[HSE06] C11H9BrCl2O2 (P-1): calculated band gap = 3.5 eV
[HSE06] Fr2LiCoF6 (C2/m): calculated band gap = 4.0 eV